With DFT (r2SCAN), we obtain for YCl3 (yttrium chloride) (C2/m) a calculated E_g of 5.08 eV.
With HSE06@PBE, we obtain for ordered In0.5Ga0.5P0.5As0.5(010) (Cm) (t_film = 10.2 Å) a calculated E_g of 1.50 eV.
With hybrid DFT (HSE06), we obtain for a sheet of H2NiO2 (P-3m1) (3 layers) a calculated E_g of 3.17 eV. Measurements on H2NiO2 (P-3m1) find an optical gap of 3.7 eV (approximate, p-type, discharged electrode material, optical absorption).
Calculations on ZnIn2Te4 (I-4) with r2SCAN+D3(BJ) yield a calculated E_g of 1.24 eV. In experiments on it, the band gap is 1.4 eV (indirect, photoconductivity).